Computed values

RbLaSiS4 (space group Pnma) by r2SCAN+rVV10 => elastic stiffness constant C11 46.1 GPa, elastic stiffness constant C12 11.3 GPa, elastic stiffness constant C13 15.1 GPa, elastic stiffness constant C22 66.8 GPa, elastic stiffness constant C23 17.1 GPa, elastic stiffness constant C33 43.4 GPa
EuKS2 (space group R-3m) by r2SCAN+rVV10 => mean imaginary dielectric constant ε₂ due to interband transitions at wavelengths of 800 to 2500 nm 2.4
Mg2IrPd (space group P4/mmm) by r²SCAN => modulus of rigidity (G) 65.4 GPa, Young's modulus E 168 GPa, Poisson coefficient 0.29, density 9.56 g/cm3, incompressibility K 132 GPa, elastic anisotropy index Aᵁ 0.52
CeCaF6 (space group Fm-3m) by r2SCAN + SOC => spin-splitting energy ΔE (VB) 0.00 meV, spin-splitting parameter α of the valence band 0.00 eV Å, SOC-induced conduction-band spin splitting 0.00 meV, coefficient α of the linear-in-k spin splitting in the conduction band 0.00 eV Å
Ga2Ru3W (space group P4/mmm) by r²SCAN => Fermi-level density of states g(EF) in the presence of SOC 0.58 per eV per atom
AlW3V8 (space group R3m) by r²SCAN => Fermi-level density of states g(EF) in the presence of SOC 0.91 per eV per atom, E_coh (SOC) 5.32 eV/atom
K3PmBi2Se6 (space group C2/m) by r2SCAN+rVV10 => n-type DOS effective mass 0.93 m_e, effective density of states in the conduction band at 300 K 2.2e+19 cm⁻³, gap to the next-higher conduction band 0.76 eV, effective mass (holes) 0.97 m_e, valence band DOS mass 5.6 m_e, effective DOS Nv (T = 300 K) 3.3e+20 cm⁻³
SrLa4Y3Te8 (space group R-3m) by r2SCAN+rVV10 => imaginary part of the interband dielectric function at 0.5 eV 12, imaginary part of the interband dielectric function at 0.75 eV 3.5, imaginary part of the interband dielectric function at 1 eV 2.2, imaginary part of the interband dielectric function at 1.25 eV 2.2, imaginary part of the interband dielectric function at 1.5 eV 2.6, imaginary part of the interband dielectric function at 2 eV 2.8